Computed values

At the r²SCAN+U level, NiO8V3 (space group P1, No. 1) shows a shear modulus of 62 GPa and a modulus of elasticity of 164 GPa.

According to r2SCAN, AlGaTe2 (space group P-6m2, No. 187) has a shear modulus of 12 GPa and a modulus of elasticity of 29 GPa.